optB88-vdW//rev-vdW-DF2 run on cleavage of SiHCl3* into SiHCl2* + Cl* on a CoSi2(111) slab terminated by Si and pre-covered by 3.4 acac per nm², 1.49 nm² cell, acac: acetylacetonate (remark: the same calculation in rev-vdW-DF2 missed its lab check on clean surfaces' barriers; the layer rearranges into a lower form than its reference; the layer has a lower arrangement that the search missed; the barrier may be too high, as the path starts above the reactants' lowest state; counts from the reactant's rearranged layer; the top may be too high, as its layer is in a higher form than the reactant's; the barrier may be too low, as DFT didn't follow the whole path) finished: Ea from the adsorbed reactant = 1.80 eV
r2SCAN ΔSCF on r2SCAN+rVV10 geometries run on bare amorphous Al2O3, Si atom (bonded to 2 H and 2 Cl) of intact adsorbed SiH2Cl2, coverage 0.90 per nm² (remark: not checked against measurements; one small patch, and a learned potential made the glass; at best metastable, as a reacted form is lower) finished: Si 2p3/2 XPS chemical shift vs. Si bonded to 2 H and 2 Cl in SiH2Cl2 vapor = -0.05 eV, initial-state term of the Si 2p3/2 BE shift against Si with bonds to 2 H and 2 Cl in SiH2Cl2 vapour = 0.88 eV, final-state contribution to the Si 2p3/2 core-level shift relative to Si bonded to 2 H and 2 Cl in gas-phase SiH2Cl2 = -0.93 eV
RPBE on rescaled r2SCAN geometries run on palladium silicide (Pd2Si) (P-62m), isolated [2-1-10] wire in vacuum, 0.87 nm in diameter,, Pd18Si9 per period, 27 atoms in total (remark: partly reconstructed from the ideal cut) finished: electronic density of states at the Fermi energy, N(EF) = 0.272 states/(eV atom)
PBEsol on HSE06 geometries run on HZO (HfZrO4) (Pc), pair made of a substitutional titanium impurity at the hafnium site and a substitutional carbon impurity at the oxygen site, polar orthorhombic phase, Hf and Zr in alternate (001) planes, charge +1, spin 1/2, on the O site with 2 Hf and 1 Zr at a mean 2.11 Å, about C1 symmetry, nucleus: C with 1 O at 1.38 Å, 1 Ti at 2.02 Å, 1 Hf at 2.29 Å and 2 Zr at 2.59 to 2.94 Å, part of the defect and with the most spin (remark: this charge is never the stable one) finished: ¹³C Fermi contact term a = 31.2 MHz, b(¹³C) (where A∥ = a + 2b) = 47.9 MHz, integrated spin magnetization in the atom's Voronoi volume = 0.540 electrons
r2SCAN on HSE06 geometries run on hafnium oxide (HfO2) (Pca21), substitutional tungsten impurity at the hafnium site, charge 0, spin 1, about C1 symmetry, nucleus: O with 1 W at 2.04 Å and 2 Hf at 2.13 to 2.14 Å, 2.04 Å from the atom with the most spin (remark: the electron may be partly the host's own) finished: CQ(¹⁷O) = 2.81 MHz, integrated spin magnetization in the atom's Voronoi volume = 0.079 electrons
r2SCAN run on c-boron nitride, pair made of interstitial hydrogen and a substitutional sulfur impurity at the nitrogen site, charge 0, C3v symmetry, local vibrational mode: the 2nd highest of 2, a bend or wag of H across its bond to B, 2-fold degenerate finished: Δω_harm (H→D at the defect) = -509.3 1/cm, ν(H)/ν(D) (harmonic, H → D at the defect) = 1.364
HSE06 ΔSCF run on orthorhombic Hf0.5Zr0.5O2(100)/amorphous SiO2 stack, Si atom (bonded to 4 O at 1.59 to 1.65 Å; 1.7 Å from the defect's centre; 0.3 Å into the amorphous SiO2 from the interface) at an O vacancy (charge +2; 1.9 Å into the amorphous SiO2 from the interface) in a stack (remark: atoms' shifts narrowly missed their lab check; one small model of the interface; the alloy is an ordered stand-in; includes a wider rearrangement of the stack; atoms move off their sites; the defect has rebonded away from its first site; the frozen core made Si's shifts 12% too large in test molecules) finished: Si 2p BE shift (reference: mean peak position inside the amorphous SiO2, defect absent) = -0.43 eV
r2SCAN ΔSCF on r2SCAN+rVV10 geometries run on ZnO(0001) (wurtzite, hydroxylated, 5.6 bridging OH/nm²), surface O atom (bonded to H and Zn, and to Zn of the adsorbate; 0.6 Å above the adsorbate-free surface's top heavy atom) beside the adsorbed product of the step O-ZnEt* + N2O → O-Zn(OEt)* + N2 (earlier: ZnEt2 binds at O-H and loses Et as C2H6), adsorbed at an areal density of 0.92/nm² (remark: its lab check passed, but had no case like this; the slab has an unscreened polarization field; the slab's own field lowers the top's lines by roughly 0.2 eV against the substrate's; the product may have lower forms) finished: EB(O 1s) (adsorbate-free surface E_vac = 0, calibrated to one experimental line) = 534.84 eV, O 1s chemical shift referenced to the substrate's own O 1s line = 1.57 eV, O 1s core-level shift excluding final-state screening, relative to the same line of the substrate = 0.34 eV
PBEsol ΔSCF on r2SCAN geometries run on monoclinic HfO2(001) slab confined between the (001) faces of two Ti3AlC electrodes, C atom (bonded to 5 Ti at 2.02 to 2.09 Å and 1 Al at 2.07 Å; bonded to the added Al; 2.1 Å into the electrode from the electrode's outer plane) at Al on Ti's site (in the electrode's outer plane) in a stack (remark: atoms' shifts narrowly missed their lab check; one small model of the interface; the stack's own moments are left out) finished: C 1s core-electron binding energy (CEBE) from the Fermi level, with one-line calibration to experiment = 282.37 eV, C 1s core-level shift relative to the mean binding energy inside the defect-free electrode = 0.03 eV, initial-state contribution to the C 1s core-level shift relative to the mean line position inside the electrode without the defect = 0.04 eV, total minus initial-state C 1s core-level shift, both measured from the mean line inside the electrode in the defect-free model = -0.01 eV
binary-encounter-Bethe (BEB) theory on G0W0 levels//ωB97X-D3(BJ) run on gaseous In(MeCp)Me, name: methyl(methylcyclopentadienyl)indium (remark: not checked against measurements) finished: electron energy at the ionization cross section maximum = 70 eV
PBEsol on HSE06 geometries run on zinc-blende indium phosphide (F-43m), interstitial hydrogen, charge 0, spin 1/2, about C3v symmetry, nucleus: P with 4 In at 2.55 to 2.58 Å, 2.58 Å from the atom with the most spin, mean of 3 alike (remark: this charge is never the stable one; the isotropic part lacks core polarization; in a test radical the isotropic part was over 25% off the all-electron value) finished: isotropic component of the phosphorus-31 hyperfine tensor = 160 MHz, axial hyperfine parameter b of phosphorus-31 (with A∥ = a + 2b) = 17.7 MHz
transition-state theory on rev-vdW-DF2//r2SCAN+rVV10 run on otherwise clean GaAs(111)A-2x2, reaction H2(g) + Cl* → H* + HCl(g) (exchange with a surface group; the molecule's H atom bonds to the surface group's Cl atom, and the rest of the molecule stays on the surface) at a surface Ga atom, H* on an As next to the site, 1.66 nm² cell (remark: not checked against measurements; the products lie above the transition state; this method's largest rise lies between other states) finished: log10 r (r in s⁻¹ per free site), from the gas phase at 1 Torr and 400 °C = -0.1, log10 r (r in s⁻¹ per free site), from the gas phase at 1 Torr and 550 °C = 1.0, log10 r (r in s⁻¹ per free site), from the gas phase at 1 Torr and 700 °C = 1.7
r2SCAN+rVV10 run on one O atom on freestanding graphene with a single-ring hole passivated by 6 F atoms, one on each rim atom, saddle-point configuration for penetration finished: total m_spin = 0.00 μB
r2SCAN run on rhombohedral barium titanate, interstitial platinum (remark: this charge state isn't settled) finished: Bader charge of the Pt atom in charge state +6 = 1.26 e
RPBE+D4 run on As on the Si site at the coincidence interface between the (110) face of tetragonal MoSi2 and two graphene layers, solute coverage of one atom per 0.71 nm², surface unit cells matched 4:13, relative rotation 13.9°, 2.1% and 1.8% strain on graphene (remark: the same calculation in r2SCAN missed its lab check; an idealized interface, with no sites tried inside the graphene) finished: free-surface minus interface segregation energy per solute atom (Rice-Wang, negative = embrittling), with the solute on the MoSi2 fracture surface = 0.07 eV
r2SCAN run on a-In-Zn-O (cation ratio In:Zn = 1:2), hydroxyl's O at interstitial H (charge -1; with two electrons trapped on metals) (remark: such values missed their lab check; a learned potential made the glass; most sites may ionize in a larger cell; most sites include a lasting rearrangement of the glass; most sites are probably less stable than at charge +1) finished: mean abs(C_Q) of ¹⁷O over 29 sites = 5.53 MHz, minimum absolute nuclear quadrupole coupling constant C_Q of oxygen-17 among 29 sites = 2.88 MHz, highest absolute value of C_Q(¹⁷O) across 29 sites = 7.54 MHz, spread (1 s.d.) in the absolute value of the nuclear quadrupole coupling constant C_Q of ¹⁷O among 29 sites = 1.21 MHz, average absolute ¹⁷O quadrupole coupling constant C_Q for the 5 sites where O is bonded to 2 In and 1 Zn = 4.75 MHz, average absolute ¹⁷O quadrupole coupling constant C_Q for the 4 sites where O is bonded to 1 In and 1 Zn = 6.04 MHz